We ran HSE06 on r²SCAN+rVV10 geometries on Pca2₁ ZrO₂ with 3.12% Mg on cation sites, compensated by vacancies on 1.56% of O sites (film orientation (001), biaxial strain +3%, one Zr₃₁MgO₆₃ SQS, switching path: uniform, via Pbcm, oxygen through the cation planes) (remark: not checked against measurements) and found that its switching barrier is 186.4 meV per formula unit. When the gas-phase dissociation CClBr2⁺ → CBr2 + Cl⁺ is calculated with ωB97M-V//ωB97X-D3(BJ) (remark: not checked against measurements), the dissociation energy at 0 K is 8.11 eV. We ran PBE0-D3(BJ)//ωB97X-D3(BJ) on the unimolecular decomposition of WO₂Br₂(g) to WO₂Br(g) and Br(g) (remark: not checked against measurements) and found that its bond dissociation energy at 0 K is 4.00 eV. We ran r²SCAN ΔSCF on an O atom (neighbours Ga at 1.84 Å (which has 4 O), Zn at 2.01 Å (4 O), Zn at 2.08 Å (4 O), Zn at 2.10 Å (4 O); 2.9 Å from the defect) at interstitial H (charge -1; as H on metal; nearest metals Zn at 1.6 Å, In at 1.9 Å, Zn at 2.9 Å, In at 3.1 Å and Ga at 3.2 Å) in amorphous InGaZnO4 (cooled at 270 K/ps) (remark: not checked against measurements; a learned potential made the glass; usually not the lowest form at this charge; without the cell's charged background, about 0.2 eV higher per unit of positive charge) and found that its core-level O 1s binding-energy shift (relative to its element's mean in the defect-free film) is 0.30 eV. We ran r²SCAN + T-matrix and Boltzmann transport on the Ag_C defect in C in Fd-3m (neutral charge state, spin moment 3 μB, defect density 1×10²⁰ cm⁻³) (remark: this method missed its lab check; leaves out scattering by the defect's spin or reorientation) and found that its mean phonon-defect scattering rate (4 THz) is 16 ns⁻¹, its mean phonon-defect scattering rate (6 THz) is 480 ns⁻¹, its mean phonon-defect scattering rate (8 THz) is 46 ns⁻¹, its mean phonon-defect scattering rate (12 THz) is 47 ns⁻¹, its mean phonon-defect scattering rate (16 THz) is 100 ns⁻¹ and its mean phonon-defect scattering rate (24 THz) is 110 ns⁻¹. We ran r²SCAN+rVV10 on the etch step (*Ge)2(*SiH)SiH + H2O2(g) → (*Ge)(*SiH)SiH(OH) + *Ge(OH) (H2O2 breaking the Si-Ge back bond; Ge in place of two of the site's Si neighbours) on (2×1)-reconstructed Si(100) carrying one H on every dimer atom (periodic surface cell, 1.18 nm² in area) (remark: a structure isn't fully relaxed) and found that its zero-point correction to the activation barrier (from the adsorbed state) is -0.09 eV and its zero-point correction to the transition-state energy (relative to the separated reactants) is -0.05 eV. We ran CCSD(T)//ωB97X-D3(BJ) on the gas-phase dissociation NEtMe → MeN=CH2 + CH3 (parent molecule: ethylmethylaminyl radical) (remark: not checked against measurements) and found that its bond dissociation energy at 0 K is 0.94 eV. We ran r²SCAN+rVV10 on the etch step *MgF + HF(g) → *MgF-F + H (on 1 O) (HF splitting its H-F bond; once the site has reacted with 1 HF) on bare MgO(100) (1.41 nm² cell) and found that its theoretical gap of the thin slab with its surface states (before the step) is 4.14 eV. We ran ωB97M(2) with measured sublimation enthalpies and rev-vdW-DF2's formation energy of the solid on the reaction 3 Mo(CO)6(g) + 4/3 SiH3Cl(g) → Mo3Si(s) + 1/3 SiCl4(g) + 18 CO(g) + 2 H2(g) (remark: the same calculation in ωB97M-V missed its lab check) and found that its reaction enthalpy at 298 K is 7.65 eV. When the gas-phase reaction WCl5 + C6H5OH → W(OC6H5)Cl4 + HCl (second reactant: a molecular model of a phenolic hydroxyl; surface modeled: an oxidised carbon mask, or a resist) is calculated with transition-state theory with Eckart tunneling on ωB97M-V//ωB97X-D3(BJ) (remark: not checked against measurements; strong spin-orbit coupling is left out), the log10 of the rate constant in cm³ molecule⁻¹ s⁻¹ (100 °C, high-pressure limit) is -16.0, the log10 of the rate constant in cm³ molecule⁻¹ s⁻¹ (200 °C, high-pressure limit) is -15.9, the log10 of the rate constant in cm³ molecule⁻¹ s⁻¹ (300 °C, high-pressure limit) is -15.8 and the log10 of the rate constant in cm³ molecule⁻¹ s⁻¹ (400 °C, high-pressure limit) is -15.7. We ran r²SCAN+rVV10 on hydroxylated anatase TiO2(001), with 4.7 terminal OH per nm², after replacing 3.1 OH per nm² by F (1.28 nm² cell) (remark: a rebuilt layer, which a real surface needn't reach) and found that its shift of the vacuum level from the unmodified surface (against the potential deep in the slab) is 0.67 eV. When a surface Mo atom (bonded to 10 Mo, and to Cl of the adsorbate; level with the adsorbate-free surface's top heavy atom; one of 4 alike) beside reacted TiCl4 (split into Cl2Ti (on Mo) and 2 × Cl (on Mo)) on bare Mo(110) (coverage 0.89 per nm²) is calculated with r²SCAN+rVV10 (remark: other products may be lower), the shortest bond length Mo-Mo is 2.66 Å, the longest bond length Mo-Mo is 3.16 Å and the bond length Mo-Cl (to the adsorbate) is 2.51 Å.